Computed values

(-111)-oriented monoclinic HfO2 with a hydroxylated surface holding 2.3 terminal OH, 2.3 bridged OH and 2.3 H2O per square nanometre, surface Hf atom (bonded to 6 O, and to O of the adsorbate; 1.9 Å below the adsorbate-free surface's top heavy atom) beside reacted hexafluoroacetylacetone (enol) (split into C5HF6O2 (on Hf) and H (on O)), areal coverage of 0.76 per square nanometer by r²SCAN+rVV10 (remark: other products may be lower) => shortest bond length Hf-O 2.03 Å, longest bond length Hf-O 2.36 Å, bond length Hf-O (to the adsorbate) 2.27 Å